Simulation summary

Q: What does r²SCAN give for La₂Fe₁₂P₇ [Pm]?
A: The electrons per atom (filled shells, P 3p) is 3.9 and the band centre from the Fermi level (filled shells, P 3p) is -5.00 eV.

Q: What does r²SCAN give for Ca₂CoZnC [P4/mmm]?
A: The permittivity at 633 nm (ε1) is 1.7 and the permittivity at 633 nm (ε2) is 16.